Task: estimate the TASK on r2SCAN geometries result for GaAlAs2 (P-4m2) with Cd on 6.25% of the Al sites (6.8×10²⁰ cm⁻³) (ordered alloy, periodic array of neutral dopants, at the undoped r2SCAN lattice, no spin-orbit coupling) (remark: not checked against measurements).
Answer: hole Fermi energy (Ev − EF) with the acceptors replaced by host atoms and their holes compensated by jellium 0.192 eV

Q: What does TASK on r2SCAN geometries give for InAlP2 (P-4m2) with Cd on 6.25% of the In sites (6.8×10²⁰ cm⁻³) (ordered alloy, periodic array of neutral dopants, at the undoped r2SCAN lattice, no spin-orbit coupling) (remark: not checked against measurements)?
A: The rigid-band EV − EF of the undoped host at the same hole density is 0.220 eV and the DOS(EF) of the pristine host under equivalent rigid-band hole doping is 6.5e+21 per eV per cm³.